Calculations on Bi substituting for Sb (next to 1 Al and 3 In) in InAlPSb (space group P3m1) (1 in 18) with HSE06 hybrid DFT yield a substitution energy of 0.6 eV. With r2SCAN meta-GGA, we obtain for a copper atom occupying a platinum lattice site (site 1 of 4) in La₃YPt₈ (space group No. 8) (1-in-24 replacement) a substitution energy of 1.2 eV. With PET-OMat-S+D3(BJ) (machine-learned potential), we obtain for a titanium atom occupying a zirconium lattice site in Hf₂ZrS₄Se₂ (space group No. 1) (1-in-4 replacement) a substitution energy of 0.9 eV. Calculations on a zirconium atom occupying a tantalum lattice site (next to 3 Mo and 11 Ta) in Ta₆Mo (space group No. 166) (1-in-24 replacement) with MACE-MPA-0 (machine-learned potential) yield a substitution energy of 0.5 eV. Calculations on a tin atom occupying an antimony lattice site (site 3 of 4) in In₅Al₂Sb₇ (space group No. 44) (1-in-14 replacement) with DFT (PBEsol) yield a substitution energy of 0.7 eV. Calculations on a vanadium atom occupying a ruthenium lattice site (site 2 of 3) in Ca₂Ru₃O₈ (space group No. 1) (1-in-6 replacement) with DFT (PBEsol) (remark: doubtful) yield a substitution energy of -5.0 eV. With HSE06 hybrid DFT, we obtain for a zinc atom occupying a platinum lattice site in fluorite-type PtSn₂ (space group No. 225) (1-in-8 replacement) (remark: doubtful: it includes the strain energy of another functional's geometry) a substitution energy of 2.3 eV. With r2SCAN meta-GGA, we obtain for a lanthanum atom occupying an yttrium lattice site in Y₂RuNi (space group No. 123) (1-in-16 replacement) a substitution energy of 0.5 eV. Calculations on Sc substituting for Zr (8-fold site) in Zr5Pb3 (space group P63/mcm) (1 in 20) with r2SCAN+SOC (remark: doubtful: it includes the strain energy of another functional's geometry) yield a substitution energy of -0.2 eV. Calculations on a rhenium atom occupying a titanium lattice site in TiRh₃ (space group No. 221) (1-in-8 replacement) with r2SCAN+SOC yield a substitution energy of 1.7 eV. Calculations on W substituting for Sc in ScFe4Ga (space group F-43m) (1 in 4) with DFT (PBEsol) yield a substitution energy of 1.1 eV. Calculations on an arsenic atom occupying an iridium lattice site in Cs₂KIrBr₆ (space group No. 225) (1-in-4 replacement) with r2SCAN meta-GGA yield a substitution energy of -0.4 eV. Calculations on V substituting for Zr (4-fold site) in Zr5Ni4Al (space group P4/m) (1 in 15) with DFT (PBEsol) yield a substitution energy of 1.1 eV. With DFT (PBEsol), we obtain for a nickel atom occupying a palladium lattice site (next to 6 Pd and 8 Sc) in Sc₄RhPd₃ (space group No. 123) (1-in-12 replacement) a substitution energy of 0.8 eV. With DFT (PBEsol), we obtain for Li substituting for W in W (space group Im-3m) (1 in 32) a substitution energy of 1.5 eV. With PET-OMat-S (machine-learned potential), we obtain for a nickel atom occupying a molybdenum lattice site in MAX-phase Mo₂GaC (1-in-16 replacement) a substitution energy of 0.5 eV. Calculations on an iodine atom occupying a tellurium lattice site in Hf₅Te₄ (space group No. 87) (1-in-12 replacement) with HSE06 hybrid DFT yield a substitution energy of 1.2 eV. Calculations on a germanium atom occupying a gallium lattice site (5-fold site) in LaGa₆ (space group No. 125) (1-in-24 replacement) with PET-MAD-S 1.6 (machine-learned potential) (remark: doubtful) yield a substitution energy of 0.4 eV. Calculations on a silicon atom occupying an aluminum lattice site in SrAl₂P₂ (space group No. 194) (1-in-12 replacement) with MACE-MPA-0 (machine-learned potential) yield a substitution energy of 0.6 eV. Calculations on In substituting for Nb in ilmenite-type LiNbO3 (space group R-3) (1 in 8) with AM05 (remark: doubtful: it includes the strain energy of another functional's geometry) yield a substitution energy of 9.4 eV. With MACE-MPA-0 (machine-learned potential), we obtain for a silicon atom occupying a germanium lattice site in Fe₆BGe₂ (space group No. 189) (1-in-6 replacement) a substitution energy of -0.8 eV. Calculations on Ga substituting for Cd (site 1 of 5) in Cd5ZnS5Te (space group P3m1) (1 in 20) with r2SCAN meta-GGA yield a substitution energy of 1.1 eV. With r2SCAN meta-GGA, we obtain for a calcium atom occupying a lanthanum lattice site in LaCu₂Zn₄ (space group No. 139) (1-in-4 replacement) a substitution energy of 0.1 eV. Calculations on a carbon atom occupying a phosphorus lattice site (9-fold site) in TiIrP (space group No. 157) (1-in-9 replacement) with SCAN+rVV10 yield a substitution energy of 2.7 eV.